Calculated properties

An O atom (bonded to 2 In and 2 Ga; to 2 In and 1 Ga without the defect; 2.93 Å from the defect) at an O vacancy holding two H (charge 0; as two H on metals; the missing O was bonded to 1 In, 1 Ga and 1 Zn; nearest metals Ga at 1.7 Å, Zn at 2.0 Å, In at 2.6 Å, Zn at 3.0 Å and In at 3.6 Å) in reduced-density amorphous InGaZnO4 (ρ = 5.24 g cm⁻³) was studied in r²SCAN (remark: such values missed their lab check; a learned potential made the glass; includes a lasting rearrangement of the glass; the sign means little, as η is near 1), where its ¹⁷O QCC (C_Q) equals 2.45 MHz and its asymmetry parameter of the nuclear quadrupole interaction equals 0.90.
An O atom (bonded to 3 In; 3.08 Å from the defect) at interstitial H (charge -1; as H on metal; nearest metals In at 1.8 Å, In at 2.0 Å, Ga at 2.9 Å, In at 3.1 Å and In at 3.3 Å) in a-In-Ga-O (cation ratio In:Ga = 3:1) was studied in LAK on r²SCAN geometries (remark: such values missed their lab check; a learned potential made the glass; usually not the lowest form at this charge), where its ¹⁷O QCC (C_Q) equals 4.82 MHz.
An O atom (bonded to 4 Zn; 3.95 Å from the defect) at an O vacancy (charge 0; the missing O was bonded to 1 Ga and 3 Zn; nearest metals Ga at 1.4 Å, Zn at 2.0 Å, Zn at 2.4 Å, Zn at 2.5 Å and Ga at 3.4 Å) in a-Ga-Zn-O (cation ratio Ga:Zn = 1:2) was studied in HSE06 on r²SCAN geometries (remark: such values missed their lab check; a learned potential made the glass; includes a lasting rearrangement of the glass), where its ¹⁷O QCC (C_Q) equals -2.13 MHz.
An O atom (bonded to 1 In, 1 Ga and 1 Zn; 3.23 Å from the defect) at an O vacancy (charge 0; the missing O was bonded to 2 In and 2 Ga; nearest metals Ga at 1.7 Å, Ga at 1.8 Å, In at 2.0 Å, In at 2.4 Å and In at 3.5 Å) in amorphous In-Ga-Zn oxide (In:Ga:Zn = 3:2:1) was studied in LAK on r²SCAN geometries (remark: such values missed their lab check; a learned potential made the glass; includes a lasting rearrangement of the glass), where its ¹⁷O QCC (C_Q) equals 4.41 MHz.
Within r²SCAN with semicore states, an O atom (bonded to 2 In, 1 Ga and 1 Zn at 1.83 to 2.42 Å) in amorphous multicomponent oxide with In, Ga and Zn cations in a mole ratio of 2:1:3 (defect-free, quenched sample 7) (remark: such values missed their lab check; a learned potential made the glass) is found to have a ¹⁷O QCC (C_Q) of -2.57 MHz.
An O atom (bonded to 1 In and 2 Ga at 1.83 to 2.14 Å) (the lower in coupling of 2 such) in a-In-Ga-O (cation ratio In:Ga = 1:5) (defect-free, quenched sample 5) was studied in r²SCAN with semicore states (remark: such values missed their lab check; a learned potential made the glass), where its ¹⁷O QCC (C_Q) equals 4.12 MHz.
Within LAK on r²SCAN geometries, an O atom (bonded to 2 In, 1 Ga and 1 Zn; 3.59 Å from the defect) at an O vacancy holding one H (charge -1; as H on metal; the missing O was bonded to 3 In and 1 Zn; nearest metals In at 1.6 Å, In at 2.0 Å, Zn at 2.1 Å, In at 2.7 Å and In at 3.4 Å) in amorphous multicomponent oxide with In, Ga and Zn cations in a mole ratio of 5:1:3 (remark: such values missed their lab check; a learned potential made the glass; it may ionize in a larger cell; metals trap two of the electrons, and in HSE06 such forms are almost never as stable as charge +1) is found to have a ¹⁷O QCC (C_Q) of 3.61 MHz.
Within r²SCAN, an O atom (bonded to 1 In, 1 Ga and 2 Zn; 2.80 Å from the defect) at interstitial H (charge -1; as H on metal; nearest metals In at 1.8 Å, In at 2.1 Å, Zn at 2.2 Å, Zn at 2.4 Å and Zn at 3.2 Å) in amorphous In-Ga-Zn oxide (In:Ga:Zn = 1:1:4) (remark: such values missed their lab check; a learned potential made the glass; usually not the lowest form at this charge) is found to have a ¹⁷O QCC (C_Q) of 2.83 MHz and an asymmetry parameter of the nuclear quadrupole interaction of 0.42.
An O atom (bonded to 3 Ga; 3.57 Å from the defect) at an O vacancy (charge 0; the missing O was bonded to 1 In, 1 Ga and 2 Zn; nearest metals Zn at 1.6 Å, Zn at 1.7 Å, In at 2.2 Å, Ga at 2.4 Å and Zn at 2.8 Å) in amorphous multicomponent oxide with In, Ga and Zn cations in a mole ratio of 1:3:6 was studied in HSE06 on r²SCAN geometries (remark: such values missed their lab check; a learned potential made the glass), where its ¹⁷O QCC (C_Q) equals 4.65 MHz.
Within HSE06 on r²SCAN geometries, an O atom (bonded to 3 Ga; 2.91 Å from the defect) at interstitial H (charge -1; as H on metal; nearest metals Ga at 1.5 Å, Ga at 2.2 Å, Ga at 2.7 Å, Ga at 2.8 Å and Ga at 2.9 Å) in amorphous Ga2O3 (remark: such values missed their lab check; a learned potential made the glass; usually not the lowest form at this charge) is found to have a ¹⁷O QCC (C_Q) of 6.34 MHz.
Within HSE06 on r²SCAN geometries, an O atom (bonded to 2 Ga; 2.53 Å from the defect) at an O vacancy (charge 0; the missing O was bonded to 2 Ga and 1 Zn; nearest metals Ga at 1.2 Å, Ga at 1.5 Å, Zn at 2.7 Å, Ga at 3.5 Å and Zn at 3.6 Å) in amorphous Ga-Zn oxide (Ga:Zn = 2:1) (remark: such values missed their lab check; a learned potential made the glass; includes a lasting rearrangement of the glass; the sign means little, as η is near 1) is found to have a ¹⁷O QCC (C_Q) of -5.13 MHz.
An O atom (bonded to 1 In and 2 Zn at 1.93 to 2.05 Å) in a-In-Zn-O (cation ratio In:Zn = 1:1) (defect-free, quenched sample 6) was studied in LAK on r²SCAN geometries (remark: such values missed their lab check; a learned potential made the glass), where its ¹⁷O QCC (C_Q) equals -1.93 MHz.
An O atom (bonded to 2 In and 2 Zn; 3.11 Å from the defect) at an O vacancy holding one H (charge +1; as H on metal; the missing O was bonded to 1 In and 2 Zn; nearest metals Zn at 1.9 Å, Zn at 2.0 Å, In at 2.3 Å, Zn at 2.8 Å and Zn at 3.1 Å) in amorphous multicomponent oxide with In, Ga and Zn cations in a mole ratio of 5:1:6 was studied in LAK on r²SCAN geometries (remark: such values missed their lab check; a learned potential made the glass; includes a lasting rearrangement of the glass), where its ¹⁷O QCC (C_Q) equals 1.89 MHz.
Within HSE06 on r²SCAN geometries, an O atom (bonded to 4 In; 3.49 Å from the defect) at interstitial H (charge +1; as a hydroxyl; nearest metals Zn at 2.5 Å, In at 2.8 Å, In at 2.9 Å, In at 3.0 Å and In at 3.0 Å) in amorphous multicomponent oxide with In, Ga and Zn cations in a mole ratio of 10:1:1 (remark: such values missed their lab check; a learned potential made the glass; the structure isn't a minimum in HSE06; includes a lasting rearrangement of the glass) is found to have a ¹⁷O QCC (C_Q) of -3.20 MHz.
Within HSE06 on r²SCAN geometries, an O atom (bonded to 1 Ga and 3 Zn; 3.32 Å from the defect) at an O vacancy (charge 0; the missing O was bonded to 4 Zn; nearest metals Zn at 1.6 Å, Zn at 1.7 Å, Zn at 1.7 Å, Zn at 2.0 Å and Zn at 3.1 Å) in a-Ga-Zn-O (cation ratio Ga:Zn = 1:5) (remark: such values missed their lab check; a learned potential made the glass) is found to have a ¹⁷O QCC (C_Q) of 3.37 MHz.
Within LAK on r²SCAN geometries, an O atom (bonded to 2 Ga and 1 Zn; 3.00 Å from the defect) at interstitial H (charge +1; as a hydroxyl; nearest metals Ga at 2.4 Å, Ga at 2.5 Å, Ga at 2.7 Å, Ga at 3.1 Å and Ga at 3.4 Å) in a-Ga-Zn-O (cation ratio Ga:Zn = 5:1) (remark: such values missed their lab check; a learned potential made the glass; includes a lasting rearrangement of the glass) is found to have a ¹⁷O QCC (C_Q) of 4.24 MHz.